Computed values

When In2MgGeN4 [I-42m, No. 121] is calculated with DFT (r2SCAN), the hydrostatic pressure coefficient of the energy gap is 29.6 meV/GPa, the calculated volumetric deformation potential of the energy gap is -4.42 eV, the calculated hydrostatic deformation potential of the lowest direct gap (dE/d ln V) is -4.42 eV and the K is 149 GPa.
We ran r²SCAN+U+rVV10 on FeBr3 [R-3] and found that its hydrostatic pressure coefficient of the energy gap is -39.7 meV/GPa, its calculated volumetric deformation potential of the energy gap is 0.69 eV, its calculated hydrostatic deformation potential of the lowest direct gap (dE/d ln V) is 1.01 eV, its fractional change in magnetic moment per fractional change in volume is 0.07 and its K is 17.3 GPa.
When Cd3MgTe4 [Amm2, No. 38] is calculated with r²SCAN+rVV10, the hydrostatic pressure coefficient of the energy gap is 81.5 meV/GPa, the calculated volumetric deformation potential of the energy gap is -3.39 eV, the calculated hydrostatic deformation potential of the lowest direct gap (dE/d ln V) is -3.39 eV and the K is 41.6 GPa.
We ran DFT (r2SCAN) on MnMg6S8 [Fm-3m, No. 225] and found that its hydrostatic pressure coefficient of the energy gap is -11.8 meV/GPa, its calculated volumetric deformation potential of the energy gap is 0.83 eV, its calculated hydrostatic deformation potential of the lowest direct gap (dE/d ln V) is 0.59 eV, its fractional change in magnetic moment per fractional change in volume is 0.32 and its K is 70.7 GPa.